tetragonal Ba2SrCaTi4O12 (I4/mmm), (110) in-plane biaxial strain of +2% by PET-OMat-S (machine-learned potential) => cell volume per atom 12.9 Å^3/atom